Compound & System & Method & Isotropic ¹⁷O hyperfine constant A_iso [MHz] & Axial component of the ¹⁷O hyperfine tensor, (A∥ − A_iso)/2 [MHz] & ¹⁷O C_Q [MHz] & Nuclear quadrupole coupling asymmetry η & Voronoi spin population of the atom [electrons] & l = 0 projected spin population in the atom's PAW sphere [electrons] \\
\hline
baddeleyite (ZrO2) & interstitial oxygen neighboring a silicon substitutional on zirconium (O(i)–Si(Zr)), charge +1, spin 1/2, about C1 symmetry, nucleus: O with 4 Zr at 2.13 to 2.27 Å, 3.62 Å from the atom with the most spin & DFT-HSE06 & -4.39 & -2.95 & -0.77 & 0.52 & 0.016 & 0.001 \\